The band of the Hf-Cl stretch of Cl bonded to Hf (2 modes per cell) at the reacting site after the step O-HfCl3* + MeNH2 → O-HfCl2(NHMe)* + HCl (earlier: HfCl4 binds at O-H and loses Cl as HCl) on α-cristobalite SiO$_{2}$(101) slab bearing 4.9 single silanols (≡Si-OH) per square nanometer of surface (1.6 nm² per periodic cell) was studied in rev-vdW-DF2 (remark: such values missed their lab check in r2SCAN+rVV10; the product may have lower forms; less sure, as it couples to atoms that were held), where its harmonic wavenumber (intensity-weighted mean) equals 353 cm-1.

The band of the symmetric W-Cl stretch of Cl bonded to Ir and W (one mode per cell) at the reacting site after the step WCl5 → WCl4* + Cl* on uncovered (111) face of iridium (1.0 nm² per periodic cell) was studied in DFT-PBEsol (remark: such values missed their lab check in r2SCAN+rVV10; the product may have lower forms), where its harmonic wavenumber equals 313 cm-1.

The band of the antisymmetric W-F stretch of F bonded to Ru and W (one mode per cell) at the reacting site after the step WF6 → WF5* + F* on ruthenium(0001) carrying a quarter monolayer of oxygen in hcp hollows, (2×2) (1.0 nm² per periodic cell) was studied in DFT-PBEsol (remark: such values missed their lab check in r2SCAN+rVV10; the product may have lower forms), where its harmonic wavenumber equals 465 cm-1.

Within r2SCAN+rVV10, the band of the scissor of NH2 bonded to Hf (mixed with the scissor of NH2 bonded to Hf and Si; 2 modes per cell) at the reacting site after the step N-H* + N-Hf(NH2)3* → (N)2Hf(NH2)2* + NH3 (earlier: HfCl4 binds at N-H and loses Cl as HCl, then NH3 replaces the grafted group's Cl with NH2, releasing HCl (three times)) on β-Si3N4(0001) with 6.0 NH2 and 6.0 NH per nm² (1.5 nm² cell) (remark: such values missed their lab check in r2SCAN+rVV10; the product may have lower forms) is found to have a harmonic wavenumber (intensity-weighted mean) of 1538 cm-1 and a harmonic wavenumber with D in place of H of 1141 cm-1.

The band of the Hf-O stretch of OH bonded to Hf (mixed with the torsion of OH bonded to Hf; 3 modes per cell) at the reacting site before the step O-H* + HfI4 → O-HfI3* + HI on hydroxylated monoclinic HfO2(-111), with 2.3 terminal OH and 2.3 bridging OH per nm² (1.3 nm² cell) was studied in r2SCAN+rVV10 (remark: such values missed their lab check in r2SCAN+rVV10; less sure, as it couples to atoms that were held), where its harmonic wavenumber (intensity-weighted mean) equals 538 cm-1 and its harmonic wavenumber with D in place of H equals 495 cm-1.

The band of the Mo-O stretch of O bonded to Ga and Mo (mixed with the Ga-O stretch of O bonded to Ga and Mo; bend of OH bonded to two Zn; one mode per cell) at the reacting site before the step O-MoO2Cl* + H2O → O-MoO2(OH)* + HCl (earlier: MoO2Cl2 binds at O-H and loses Cl as HCl) on OH-terminated amorphous InGaZnO$_{4}$ (6.9 OH nm⁻²) (1.2 nm² per periodic cell) was studied in DFT-PBEsol (remark: such values missed their lab check in r2SCAN+rVV10; one small patch, and a learned potential made the glass), where its harmonic wavenumber equals 824 cm-1.

The band of the O-C stretch of CH2 bonded to two Mo and O (one mode per cell) at the reacting site after the step OMe* → H2C=O* + H* (earlier: OMe is adsorbed alone) on uncovered (110) face of molybdenum (1.1 nm² per periodic cell) was studied in r2SCAN+rVV10 (remark: such values missed their lab check in r2SCAN+rVV10; the product may have lower forms), where its harmonic wavenumber equals 876 cm-1 and its harmonic wavenumber with D in place of H equals 858 cm-1.

Within DFT-r2SCAN, C on Al's site next to Ca on Al's site in alpha-Al2O3 [R-3c] (charge -3, C1 symmetry, further mode above the host's phonon bands: the only one, largest on a C with 2 O, 1 Al and 1 Ca as neighbours) is found to have a harmonic wavenumber of 908 cm-1.

C$_\text{As}$–S$_\text{As}$ in gallium arsenide (charge 0, Cs symmetry, local vibrational mode: the 3rd highest of 3, mainly a stretch of Ga-C) was studied in PBEsol at r2SCAN's lattice, where its harmonic wavenumber (64-site cell, one k-point) equals 531 cm-1.

Within r2SCAN+rVV10, a gain peak (mostly the Si-H stretch of SiH3 bonded to Si; the 3rd highest in wavenumber of 3 such) in the infrared difference spectrum (after less before, reacting groups only, field normal to the surface, 20 cm-1 line width) of the step Si2H6(g) → Si2H5* + H* (at neighbouring atoms of two dimers in one row (bare Si and bare Ge)) on clean Si(001)-2×1 (2.4 nm² cell) (remark: the product may have lower forms) is found to have a harmonic wavenumber of 2169 cm-1.

Within PBEsol at r2SCAN's lattice, C$_\text{O}$–Sr$_\text{Zr}$ in monoclinic zirconia [P2$_{1}$/c, no. 14] (charge +2, at a 3-fold site of O, C1 symmetry, local vibrational mode: the 3rd highest of 3) (remark: its lab check passed, but had no case like this; the structure may be metastable in r2SCAN) is found to have a harmonic wavenumber of 828 cm-1.